Calculated properties

Na2GeBrCl3 in Amm2 by DFT (r2SCAN) => average electron effective mass 0.62 m_0
LiK2As in R3m by optB88-vdW (remark: doubtful: it relaxed to a cell whose proportions differ from the given one's by over 8%) => average electron effective mass 0.14 m_0
ordered Rb0.6Li0.4I in Immm by DFT-LDA => average electron effective mass 0.29 m_0
CaSrNI in P63mc by DFT (PBEsol) => average electron effective mass 0.64 m_0
SnTiZrS6 in P3m1 by r2SCAN+rVV10 (remark: doubtful) => average electron effective mass 0.96 m_0
TlCdAsSe in R3m by MVS => average electron effective mass 0.05 m_0
HgCd4S4Se in R3m by SG4 => average electron effective mass 0.06 m_0
TiSc2GeO7 in Cm by HLE17 => average electron effective mass 3.86 m_0